Computed values

reaction between HF and In(OH)2(NHInF2(H2O))(H2O) in water yielding In(OH)2(NH2)(H2O) and InF3(H2O), in pure water, 1 M undissociated molecules, continuum solvation only
functional: r2SCAN-D4/SMD//B3LYP-D4
remark: checked against only a few measurements; the continuum hydrates HF too weakly
Gibbs energy of reaction at 25 °C: -21.6 kJ/mol

polar orthorhombic (Pca21) Hf0.5Zr0.5O2 with Sc on 6.25% of the cation sites and H on 3.12% of the anion sites, stress-free, one quasi-random Hf15Zr15Sc2O62H2 cell, uniform polarization reversal through the tetragonal structure
functional: DFT (PBEsol)
remark: the same calculation in r2SCAN+rVV10 missed its lab check; real films switch at far lower fields
intrinsic coercive field from the path's steepest slope (forward): 13.0 MV/cm
intrinsic coercive field from the path's steepest slope (backward): 12.2 MV/cm

a-In–Ga–Zn–O with cation ratio In:Ga:Zn = 1:3:2, O atom (bonded to 1 In and 2 Ga; 3.05 Å from the defect) at interstitial H (charge -1; as a hydroxyl; nearest metals Zn at 2.4 Å, Ga at 2.4 Å, In at 2.7 Å, Zn at 2.8 Å and Zn at 2.8 Å)
functional: LAK on r2SCAN geometries
remark: such values missed their lab check; a learned potential made the glass; metals trap two of the electrons, and in HSE06 such forms are almost never as stable as charge +1
quadrupole coupling C_Q of ¹⁷O: 4.21 MHz

zinc-blende gallium monoarsenide in F-43m, carbon substituting for arsenic complexed with sulfur substituting for arsenic, charge 0, atom: S with 4 Ga at 2.45 to 2.69 Å, part of the defect
functional: DFT (r2SCAN)
Bader charge of S (ground state): -0.88 e

adsorbed C atom on the mixed Al–Co termination of CoAl(110) in the presence of preadsorbed O (6.6 atoms nm⁻²), 0.91 nm² of surface per periodic cell
functional: r2SCAN+rVV10//rev-vdW-DF2
remark: the same calculation in rev-vdW-DF2 missed its lab check on clean surfaces; the energy of spin polarization is rev-vdW-DF2's; the slab's lower magnetic state isn't used
formation energy (against CH4(g) and H2(g)): 1.46 eV
change in adsorption energy from the clean surface (positive if weaker): -0.04 eV

anatase titanium(IV) oxide in I41/amd, chromium substituting for titanium, μ_tot(q = +1) = 1 μB, μ_tot(q = 0) = 2 μB
functional: hybrid DFT (HSE06)
remark: such energies were too low in their lab check
vertical emission energy if radiative (electron capture at charge +1): 1.13 eV
vertical photoionization energy (electron release from charge 0): 3.50 eV

Ti in P63/mmc, free-standing 1.78 nm thick (10-11) film, 16 atomic layers, both faces Ti-terminated and cut 0.37 Å above the next layer
functional: DFT (r2SCAN)
remark: this method missed its lab check on elements' work functions; magnetic here, unlike the bulk, perhaps spuriously
work function: 4.02 eV

the reaction Ni(iPr-dad)2(g) + 19 O2(g) → Ni(s) + 12 CO2(g) + 4 HCN(g) + 14 H2O(g), iPr-dad: 1,4-diisopropyl-1,4-diazabutadiene
functional: RPBE//rev-vdW-DF2
remark: this method missed its lab check, putting depositions too far uphill
electronic reaction energy: -72.18 eV
reaction free energy with each gas at 1 bar (200 °C): -79.45 eV
reaction free energy with each gas at 1 bar (300 °C): -80.94 eV
reaction free energy with each gas at 1 bar (400 °C): -82.44 eV

zinc at the Σ9 (114)[1-10] symmetric tilt grain boundary in fcc iridium, solute coverage of one atom per 1.25 nm²
functional: DFT (PBEsol)
remark: the same calculation in r2SCAN missed its lab check
segregation energy from a substitutional site in bulk Ir (negative if bound) (most stable site): -0.53 eV

the reaction H2O* + Cl* → HCl* + OH* on Al-terminated NiAl(100)
functional: rev-vdW-DF2
remark: this method missed its lab check; freeing the products takes more than this barrier; a lower minimum lies just before the saddle; no saddle, and the path may rise further; a reactant or product has no intact minimum
energy of the proposed path's top above the separately adsorbed reactants: 0.80 eV

a-InGaZnO4, O atom (bonded to 1 In, 1 Ga and 1 Zn; 2.83 Å from the defect) at an O vacancy with one H 2.3 Å away (charge -1; as H on metal; the missing O was bonded to 3 In and 1 Ga; the metals nearest to the vacant site are In at 1.9 Å, In at 1.9 Å, Ga at 2.1 Å, In at 2.6 Å and Ga at 3.6 Å)
functional: DFT (r2SCAN)
remark: not checked against measurements; a learned potential made the glass; it may ionize in a larger cell; metals trap two of the electrons, and in HSE06 such forms are almost never as stable as charge +1; without the cell's charged background, about 0.2 eV higher per unit of positive charge; with the core hole its sign may differ
initial-state O 1s binding-energy shift (relative to its element's mean in the defect-free film): -0.55 eV
initial-state O 1s binding-energy shift (relative to the same atom without the defect): 0.02 eV

the reaction SiH2I2* → SiH2I* + I* on Ni/Si-terminated NiSi(111) precovered with 1.9 dmap per nm², 1.54 nm² cell, dmap: 1-dimethylamino-2-propoxide
functional: optB88-vdW//rev-vdW-DF2
remark: not checked against measurements; the layer has a lower arrangement that the search missed
reaction energy (each species adsorbed separately): -1.55 eV

bare monoclinic HfO2(001), ordered monolayer of the carboxylic acid C12H25NO2 (R-COOH → RCOO* + H*, R = 11-aminoundecyl, H* on a surface anion), 3.79 molecules per nm², 1 per cell
functional: optB88-vdW on rev-vdW-DF2 geometries
remark: not checked against measurements; the surface may rebuild to a lower form; includes a rearrangement of the surface
reaction energy per molecule (from the uncoated surface and the gas, negative if favourable): -3.85 eV

ZrSiO4 in I41/amd, P on Si's site next to a vacancy of Zr, charge 0, spin 1/2, about C1 symmetry, nucleus: Zr with 8 O at 1.97 to 2.38 Å, 2.38 Å from the atom with the most spin
functional: PBEsol on HSE06 geometries
remark: this charge is never the stable one
quadrupole coupling eQVzz/h of ⁹¹Zr: -43.7 MHz
net spin on the atom (in its Voronoi cell): -0.009 electrons

fluorinated monoclinic ZrO2(-111) surface at a F coverage of 18.0 nm⁻², reaction Zr* + 4 F* + 2 NMe3(g) → Zr vacancy + ZrF4(NMe3)2(g) at a top Zr atom (originally bonded to 6 F; already out on the surface, 6.4 Å from its lattice site), after surface restructuring, in a cell of 1.33 nm²
functional: rev-vdW-DF2//r2SCAN+rVV10
remark: not checked against measurements; the surface has many rebuilt forms, and lower ones may exist; the surface is metastable, as it has a lower form
overall reaction energy per atom removed: 0.14 eV

CaF2 (111), reaction Ca* + 2 F* + 2 pyridine(g) → Ca vacancy + CaF2(py)2(g) (py = pyridine) at a top Ca atom (originally bonded to 7 F), simulation cell with a 1.52 nm² cross-section parallel to the surface
functional: r2SCAN+rVV10
remark: not checked against measurements
overall reaction energy per atom removed: 4.50 eV